DFT results

formula; system; functional; remark; result
solution-phase reaction HCl + Al(OH)2(OAlF2(H2O))(H2O) → AlF2Cl(H2O) + Al(OH)3(H2O) (H2O solvent); undissociated molecules at 1 mol/L in pure water, no explicit solvent; ωB97M-V/C-PCM//B3LYP-D4; checked against only a few measurements; Δ_rG(25 °C) 20.5 kJ/mol
the aqueous reaction HF + SiF2(NH2)(N(SiH3)2) → SiF3(NH2) + SiH3(NHSiH3); undissociated molecules at 1 mol/L in pure water, no explicit solvent; PBE0-D3(BJ)/SMD//B3LYP-D4; "checked against only a few measurements; the continuum hydrates HF too weakly"; Δ_rG(25 °C) -62.6 kJ/mol
the aqueous reaction H3PO4 + InCl2(AsH2)(H2O) → P(O)(OH)2(OInCl2(H2O)) + AsH3; undissociated molecules at 1 mol/L in pure water, no explicit solvent; ωB97M-V/C-PCM//B3LYP-D4; checked against only a few measurements; Δ_rG(25 °C) 9.7 kJ/mol
conversion of H2O and Si(OH)2(OSiH3)(CH2SiH3) to SiH3(OH) and Si(OH)3(CH2SiH3) in an aqueous medium; undissociated molecules at 1 mol/L in pure water, no explicit solvent; ωB97M-V/C-PCM//B3LYP-D4; checked against only a few measurements; Δ_rG(25 °C) 6.5 kJ/mol
aqueous reaction H2O + H4O6Si4 (SMILES O1[SiH]2O[SiH]3O[SiH]1O[SiH](O2)O3) → H6O7Si4 (SMILES O[SiH]1O[SiH]2O[SiH](O)O[SiH](O1)O2); undissociated molecules at 1 mol/L in pure water, no explicit solvent; DLPNO-CCSD(T)/CBS//B3LYP-D4 plus ωB97M-V/SMD solvation; checked against only a few measurements; Δ_rG(25 °C) -54.7 kJ/mol
conversion of HCl and GaCl2(PH2)(H2O) to PH3 and GaCl3(H2O) in an aqueous medium; undissociated molecules at 1 mol/L in pure water, no explicit solvent; ωB97M-V/SMD//B3LYP-D4; checked against only a few measurements; "Δ_rG(25 °C) -69.5 kJ/mol; ΔE_rxn (electronic) -68.1 kJ/mol"
conversion of HF and SiH2(SiH3)2 to SiHF(SiH3)2 and H2 in an aqueous medium; undissociated molecules at 1 mol/L in pure water, no explicit solvent; ωB97M-V/C-PCM//B3LYP-D4; checked against only a few measurements; Δ_rG(25 °C) -77.9 kJ/mol
the aqueous reaction Si(CH3)3(OSi(OH)3) + NH3 → Si(CH3)3(NH2) + Si(OH)4; undissociated molecules at 1 mol/L in pure water, no explicit solvent; r²SCAN-D4/SMD//B3LYP-D4; checked against only a few measurements; Δ_rG(25 °C) 58.8 kJ/mol
aqueous reaction Si(CH3)3(NHSi(NH2)3) + H3PO4 → Si(CH3)3(NH2) + Si(NH2)3(OP(O)(OH)2); undissociated molecules at 1 mol/L in pure water, no explicit solvent; ωB97M-V/C-PCM//B3LYP-D4; checked against only a few measurements; Δ_rG(25 °C) -68.8 kJ/mol
the aqueous reaction SiF2(OSiH3)2 + H2SO4 → SiF2(OSiH3)(OS(O)2(OH)) + SiH3(OH); undissociated molecules at 1 mol/L in pure water, no explicit solvent; LC-ωPBE-D3(BJ)/SMD//B3LYP-D4; checked against only a few measurements; Δ_rG(25 °C) 42.6 kJ/mol
formation of Ga(OH)2(OOH)(H2O) and Sn(OH)4 from H2O2 and Sn(OH)3(OGa(OH)2(H2O)) in an aqueous medium; undissociated molecules at 1 mol/L in pure water, no explicit solvent; r²SCAN-D4/SMD//B3LYP-D4; checked against only a few measurements; Δ_rG(25 °C) 10.0 kJ/mol
conversion of SiF2(SiH3)2 and H2O to SiF2(OH)(SiH3) and SiH4 in an aqueous medium; undissociated molecules at 1 mol/L in pure water, no explicit solvent; ωB97M-V/C-PCM//B3LYP-D4; checked against only a few measurements; Δ_rG(25 °C) -138.4 kJ/mol
formation of Si(OH)4 and HfCl(OH)3 from HCl and Si(OH)3(OHf(OH)3) in an aqueous medium; undissociated molecules at 1 mol/L in pure water, no explicit solvent; ωB97M-V/SMD//B3LYP-D4; checked against only a few measurements; "Δ_rG(25 °C) -26.4 kJ/mol; ΔE_rxn (electronic) -26.3 kJ/mol"
the aqueous reaction H2O + GeH2(OH)(SiH3) → H2 + GeH(OH)2(SiH3); undissociated molecules at 1 mol/L in pure water, no explicit solvent; DLPNO-CCSD(T)/CBS//B3LYP-D4 plus ωB97M-V/SMD solvation; checked against only a few measurements; Δ_rG(25 °C) -15.1 kJ/mol
aqueous conversion of Si(NH2)(NHSiH3)3 and H3PO4 into NH3 and Si(NHSiH3)3(OP(O)(OH)2); undissociated molecules at 1 mol/L in pure water, no explicit solvent; LC-ωPBE-D3(BJ)/SMD//B3LYP-D4; checked against only a few measurements; Δ_rG(25 °C) -41.9 kJ/mol
the aqueous reaction CH3C(O)OOH + GeH3(GeH3) → CH3COOH + GeH3(OGeH3); undissociated molecules at 1 mol/L in pure water, no explicit solvent; r²SCAN-D4/SMD//B3LYP-D4; checked against only a few measurements; Δ_rG(25 °C) -333.1 kJ/mol